First-principles data

1. Cu2OS (P2_1/m, No. 11): DFT-PBEsol density ρ 6.440 g cm⁻³, mean distance to the closest neighbouring atom 2.186 Å, unit cell dimension a 5.414 Å, b-axis length 3.129 Å, c 5.625 Å, β (conventional cell) 108.6 deg
2. hafnium nitride bromide, 2D slab, +3% biaxial strain in its plane: DFT-PBEsol conduction band minimum below the vacuum level 4.55 eV
3. Ru3Ge (Pm-3m, No. 221): DFT (LDA) lowest zone-centre optic mode frequency (negative when imaginary) -98.05 cm^-1
4. K2HF (P4/mmm), +1% biaxial strain in the (110) plane: DFT-PBEsol unit cell dimension a 3.845 Å, c 5.462 Å, density ρ 2.020 g cm⁻³, mean distance to the closest neighbouring atom 2.700 Å, minimum first-shell distance around H 2.700 Å, distance from hydrogen to the furthest atom in its first coordination sphere 2.738 Å